Computed values

compound & case & method & remark & result \\
\hline
amorphous Si$_{3}$N$_{4}$ film surface with NH$_{2}$ and NH site densities of 4.3 and 4.3 nm⁻², respectively & reaction [C5H7O2]* + TiCl4 → Cl* + [C5H7O2]TiCl3 at a full inhibitor layer of acetylacetone (enol) (bound by Hacac + NH2* → C5H7O2* + NH3; 3.4 per nm²), less one molecule per cell,, 1.16 nm² cell, gas at 10 Pa & transition-state theory on ωB97M-V//r2SCAN+rVV10 & not checked against measurements; its edge-sharing tetrahedra may be unusually reactive; one patch of a glass that a learned potential made; the slab has a lower form; with estimated vibrations & log10 of the rate constant of the reaction from the adsorbed state in s⁻¹ (250 °C) -12.5 \\
methylated amorphous SiO2 (a model of SiOCH), with 2.8 Si-CH3 and 1.4 OH per nm² & reaction O-H* + RuCpEt(CO)2 → O-Ru(C5H5)(CO)2* + C2H6 (RuCpEt(CO)2 = dicarbonyl(cyclopentadienyl)(ethyl)ruthenium) at a full inhibitor layer of (dimethylamino)trimethylsilane (bound by SiMe3(NMe2) + H* → SiC3H9* + C2H7N; 0.7 per nm²), 1.45 nm² cell, gas at 10 Pa & transition-state theory on ωB97M-V//r2SCAN+rVV10 & not checked against measurements; a higher saddle may lie on the way; an unconfirmed saddle; one patch of a glass that a learned potential made; the slab may have a lower form; with estimated vibrations & log10 of the rate constant of the reaction from the adsorbed state in s⁻¹ (250 °C) -13.6 \\
amorphous HfO2 with 6.7 OH per nm² & reaction O-H* + HfCp2Cl2 → O-Hf(C5H5)2Cl* + HCl (HfCp2Cl2 = dichlorobis(cyclopentadienyl)hafnium) at a full inhibitor layer of butanethiol (bound by BuSH + OH* → C4H9S* + H2O; 3.3 per nm²), less one molecule per cell,, 1.19 nm² cell, gas at 10 Pa & transition-state theory on optB88-vdW//r2SCAN+rVV10 & not checked against measurements; from a constrained structure, not a true saddle; one patch of a glass that a learned potential made; with estimated vibrations & log10 of the rate constant of the reaction from the adsorbed state in s⁻¹ (250 °C) 12.8; log10 of the reaction probability per collision (250 °C) 0.0 \\